Calculated properties

formula	space group	case	functional	remark	result
Ag8As	I4/mmm	(100) surface, 8.7 Å film	HSE06	-	N(E) within ~0.2 eV of EF 0.302 states/eV per atom
MnCoNi2	P4/mmm	Fe substituting for Co, 12.5% Fe	PBEsol	-	N(E) within ~0.4 eV of EF 1.333 states/eV per atom; spin polarization near the Fermi level 18.28 %; M_tot per cell 37.42 μ_B; largest local magnetic moment (spin contribution) 2.650 μ_B
Ca2NH	Fd-3m, cubic	neutral H_i, calculated in a cell of 32 atoms	r2SCAN+D3(BJ)	-	calculated maximum bandgap in the neighbourhood of the Fermi energy 2.425 eV; calculated electronic gap between occupied and empty levels 0.000 eV
ordered In0.5Ga0.5As (11-20)	R-3m, rhombohedral	3.9 Å thick film	r2SCAN+SOC	doubtful	N(E) within ~0.2 eV of EF 0.224 states/eV per atom